DFT results

cubic platinum (Fm3̄m, #225), free-standing (110) nanofilm (thickness 0.69 nm), thickness of 5 atomic planes | r2SCAN on rescaled PBEsol geometries | DOS at EF: 2.15 states/(eV atom)
cubic copper (Fm3̄m, #225), free-standing (111) nanofilm (thickness 1.86 nm), 9 atomic planes, ordered array of 9 O adatoms per nm² on the upper surface | PBEsol on rescaled r2SCAN geometries (remark: functionals differ widely on its moments) | N(EF) per atom of the conductor: 0.376 states/(eV atom)
orthorhombic titanium monosilicide (Pnma, #62), randomly distributed Si_Ti substitutional defects, 12.0 defects per 100 lattice sites, i.e. 24% of the Ti sublattice | GGA-PBEsol (remark: the lattice partly rebuilt itself on relaxing) | DOS at EF: 0.51 states/(eV atom)
cubic nickel disilicide (Fm3̄m, #225), free-standing (100) nanofilm (thickness 0.72 nm), 5 atomic layers, symmetric Si termination | RPBE on rescaled r2SCAN geometries | DOS at EF: 0.368 states/(eV atom)
RuAl (Pm-3m), free-standing 1.2 nm diameter [110] nanowire, 36 atoms per repeat, as Al18Ru18 | PBEsol on rescaled r2SCAN geometries (remark: functionals differ widely on its moments) | DOS at EF: 1.03 states/(eV atom)
hexagonal tungsten carbide (P6̄m2, #187), free-standing (0001) nanofilm (thickness 0.71 nm), 5 atomic layers, symmetric W termination | PBEsol + non-self-consistent spin-orbit coupling on rescaled r2SCAN geometries | DOS at EF: 0.351 states/(eV atom)
cubic tantalum (Im3̄m, #229), free-standing (100) nanofilm (thickness 2.98 nm), thickness of 18 atomic planes | r2SCAN meta-GGA | DOS at EF: 1.05 states/(eV atom)
CoSi (P213), free-standing 1.1 nm thick (100) film, 20 atomic layers, both faces Co/Si-terminated and cut 0.87 Å above the next Co/Si layer, with 5.2 F atoms/nm² adsorbed in an ordered layer on the top face | PBEsol + non-self-consistent spin-orbit coupling on rescaled r2SCAN geometries (remark: functionals differ widely on its moments) | N(EF) per atom of the conductor: 0.558 states/(eV atom)
hexagonal ruthenium (P6₃/mmc, #194), randomly located nitrogen interstitial defects (N_i), concentration of 3.1 per 100 host sites | GGA-PBEsol | DOS at EF: 0.82 states/(eV atom)
cubic rhodium (Fm3̄m, #225), free-standing (111) nanofilm (thickness 1.1 nm), 5 atomic planes, ordered array of 8 O adatoms per nm² on the upper surface | PBEsol on rescaled r2SCAN geometries (remark: functionals differ widely on its moments) | N(EF) per atom of the conductor: 1.27 states/(eV atom)
cubic molybdenum (Im3̄m, #229), free-standing (110) nanofilm (thickness 1.78 nm), thickness of 8 atomic planes | RPBE on rescaled r2SCAN geometries | DOS at EF: 0.740 states/(eV atom)
cubic gold (Fm3̄m, #225), free-standing (100) nanofilm (thickness 3.1 nm), thickness of 15 atomic planes | PBEsol on rescaled r2SCAN geometries | DOS at EF: 0.277 states/(eV atom)
orthorhombic titanium disilicide (Fddd, #70), free-standing (010) nanofilm (thickness 0.41 nm), a < b < c, 6 atomic layers thick, both surfaces Si-terminated, cut 0.72 Å above the next Ti plane | r2SCAN meta-GGA (remark: partly reconstructed from the ideal cut) | DOS at EF: 0.363 states/(eV atom)
Ru2Al3 (I4/mmm), randomly placed Al atoms on Ru sites, 12.0 per 100 lattice sites, or 30% of the Ru sites | LDA on PBEsol geometries | DOS at EF: 0.25 states/(eV atom)
cubic titanium nitride (Fm3̄m, #225), free-standing (100) nanofilm (thickness 4.02 nm), thickness of 19 atomic planes | r2SCAN meta-GGA | DOS at EF: 0.411 states/(eV atom)
cubic scandium trialuminide (Pm3̄m, #221), randomly distributed Al_Sc substitutional defects, 12.0 defects per 100 lattice sites, i.e. 48% of the Sc sublattice | r2SCAN on PBEsol geometries | DOS at EF: 0.40 states/(eV atom)
cubic tungsten (Im3̄m, #229), free-standing (110) nanofilm (thickness 0.67 nm), thickness of 3 atomic planes | r2SCAN meta-GGA | DOS at EF: 0.750 states/(eV atom)
orthorhombic nickel monosilicide (Pnma, #62), randomly distributed C_Si substitutional defects, 6.2 defects per 100 lattice sites, i.e. 12% of the Si sublattice | LDA on PBEsol geometries | DOS at EF: 0.31 states/(eV atom)
tetragonal tungsten disilicide (I4/mmm, #139), randomly distributed W_Si substitutional defects, 5.8 defects per 100 lattice sites, i.e. 9% of the Si sublattice | r2SCAN on PBEsol geometries | DOS at EF: 0.22 states/(eV atom)
CuAl2 (I4/mcm), randomly placed Al vacancies, 6.2 per 100 lattice sites, or 9% of the Al sites | LDA on PBEsol geometries | DOS at EF: 0.37 states/(eV atom)
cubic cobalt disilicide (Fm3̄m, #225), free-standing (100) nanofilm (thickness 0.44 nm), 3 atomic layers, symmetric Si termination | RPBE on rescaled r2SCAN geometries | DOS at EF: 0.561 states/(eV atom)
cubic cobalt aluminide (Pm3̄m, #221), free-standing (110) nanofilm (thickness 0.8 nm), thickness of 4 atomic planes | RPBE on rescaled PBEsol geometries | DOS at EF: 0.768 states/(eV atom)
cubic iridium (Fm3̄m, #225), isolated [110] wire in vacuum, 0.82 nm in diameter,, 10 atoms per period | RPBE on rescaled r2SCAN geometries (remark: functionals differ widely on its moments) | DOS at EF: 2.07 states/(eV atom)
cubic rhodium aluminide (Pm3̄m, #221), free-standing (110) nanofilm (thickness 1.05 nm), 5 atomic planes, ordered array of 8 Cl adatoms per nm² on the upper surface | r2SCAN meta-GGA | N(EF) per atom of the conductor: 0.282 states/(eV atom)
cubic nickel monoaluminide (Pm3̄m, #221), random vacancies on the Al sublattice, 6.1 defects per 100 lattice sites, i.e. 12% of the Al sublattice | GGA-PBEsol | DOS at EF: 0.49 states/(eV atom)
cubic aluminum (Fm3̄m, #225), isolated [111] wire in vacuum, 1.27 nm in diameter,, 55 atoms per period | r2SCAN meta-GGA | DOS at EF: 0.395 states/(eV atom)
orthorhombic platinum silicide (Pnma, #62), free-standing (010) nanofilm (thickness 0.54 nm), thickness of 3 atomic planes | PBEsol + non-self-consistent spin-orbit coupling on rescaled r2SCAN geometries | DOS at EF: 0.392 states/(eV atom)
cubic AlPt (P2₁3, #198), isolated [100] wire in vacuum, 0.55 nm in diameter,, wire stoichiometry Al₄Pt₄, 8 atoms in the 1D unit cell | PBEsol on rescaled r2SCAN geometries (remark: partly reconstructed from the ideal cut) | DOS at EF: 0.471 states/(eV atom)
hexagonal tantalum nitride (P6̄m2, #187), isolated [101̄0] wire in vacuum, 1.23 nm in diameter,, wire stoichiometry Ta₂₈N₂₈, 56 atoms in the 1D unit cell | PBEsol on rescaled r2SCAN geometries | DOS at EF: 0.412 states/(eV atom)
structurally amorphous ScAl, melt-and-quench method | r2SCAN on PBEsol geometries (remark: not fully relaxed; a learned potential made the glass) | density of states at the Fermi energy N(EF): 0.78 states/(eV atom) | energy above the Pm-3m crystal: 0.171 eV/atom
cubic AlIr (Pm3̄m, #221), isolated [110] wire in vacuum, 0.98 nm in diameter,, wire stoichiometry Al₁₂Ir₁₂, 24 atoms in the 1D unit cell | r2SCAN meta-GGA | DOS at EF: 0.581 states/(eV atom)
hexagonal molybdenum phosphide (P6̄m2, #187), free-standing (0001) nanofilm (thickness 0.8 nm), 5 atomic layers thick, Mo-terminated top and bottom, top side covered with 5.5 ordered O adatoms per nm² | PBEsol on rescaled r2SCAN geometries | N(EF) per atom of the conductor: 0.955 states/(eV atom)